First-principles data

compound, symmetry, functional, result
monoclinic VSnLi4O6, C2, r2SCAN+U shifted to the HSE06 gap, n(0) 1.95; ion-clamped dielectric constant 3.81; refractive index n (λ = 589 nm) 2.01; birefringence in the long-wavelength limit 0.150; birefringence at a wavelength of 589 nm 0.174; Abbe number 19
HfIrPdZn, I-4m2, r²SCAN, mean imaginary dielectric constant ε₂ due to interband transitions at wavelengths of 800 to 2500 nm 26
ZnIn2SnF6, R-3, r²SCAN, mean Bader basin volume V_Bader of Zn 8.8 Å^3; mean Bader basin volume V_Bader of In 24.6 Å^3; mean Bader basin volume V_Bader of Sn 21.2 Å^3; mean Bader basin volume V_Bader of F 13.5 Å^3
cubic SnZrPd2, Fm-3m, r²SCAN, Sn 5p electron count per atom (filled states) 3.0; Sn 5p-band center vs. EF (occupied states) -3.55 eV
hexagonal Ag3Pd2Ba, P6/mmm, r²SCAN, bulk modulus 82 GPa
monoclinic Ag2SiF8, C2/m, r²SCAN, energy separation to the next valence band of the same spin 0.02 eV
monoclinic ordered ZrIrSb0.5As0.5, Pm, r²SCAN, me* 0.25 m0
monoclinic Au2Pd3Ti2, C2/m, r²SCAN, reflectance (λ = 450 nm) 51 %; reflectance (λ = 550 nm) 53 %; reflectance (λ = 633 nm) 53 %; reflectance (λ = 650 nm) 53 %
monoclinic TiCdKCl6, C2/c, HSE06, computed Eg (direct) 2.84 eV
α′-CaB2H8, -, r²SCAN, mean Bader basin volume V_Bader of Ca 13.6 Å^3; mean Bader basin volume V_Bader of B 4.1 Å^3; mean Bader basin volume V_Bader of H 10.0 Å^3
HfNiRhCu, Pmmm, r²SCAN, L* value 83; CIE 1976 a* coordinate -1; CIE b* 1; C* value in CIELAB color space 1
Ca11Bi10, I4/mmm, r2SCAN+rVV10, density 6.37 g/cm³
monoclinic Zr4FeS8, C2/m, HSE06, computed band gap Eg 0.00 eV
cubic Ti4Sb3, I-43d, r²SCAN, interband ε2 at 0.5 eV 59; interband ε2 at 0.75 eV 39; interband ε2 at 1 eV 38; interband ε2 at 1.25 eV 28; interband ε2 at 1.5 eV 17; interband ε2 at 2 eV 15
hexagonal Au2Pt3Sr, P6/mmm, r²SCAN, volume per atom 19.6 Å³ per atom
monoclinic Sn5FrCl11, C2/m, r2SCAN+rVV10, E_f -1.30 eV atom⁻¹